DFT results

Task: estimate the DFT (PBEsol) result for a (111) slab of Rh3Ni (Pm-3m, #221) (4.3 Å thick).
Answer: spin polarisation near the Fermi level -3.90 % and max. atomic spin moment ms 0.784 μB